Simulation summary

At the r2SCAN meta-GGA level, tetragonal LaIrGa₆ (P4/mmm, no. 123) shows an electrons per atom (filled shells, Ga 4s) of 1.0, a band centre from the Fermi level (filled shells, Ga 4s) of -6.85 eV, an electrons per atom (filled shells, Ga 4p) of 2.0 and a band centre from the Fermi level (filled shells, Ga 4p) of -3.67 eV.
According to r2SCAN meta-GGA, Sr2Ti7O16 (R-3) has a mean electron mass of 7.00 m_e.